Computed values

- polar o-Hf0.5Zr0.5O2 with 18.8% of the cations replaced by Tb and 4.69% of the O sites left vacant as compensation, σ = 0, single SQS configuration, Hf13Zr13Tb6O61: r2SCAN+rVV10 (remark: the polar phase is strongly distorted; a more distorted form of the stress-free polar phase is lower) Tb effective coordination number 6.7, d_mean(Tb), bond length 2.303 Å, Hf effective coordination number 6.5, d_mean(Hf), bond length 2.124 Å, Zr effective coordination number 6.3, d_mean(Zr), bond length 2.136 Å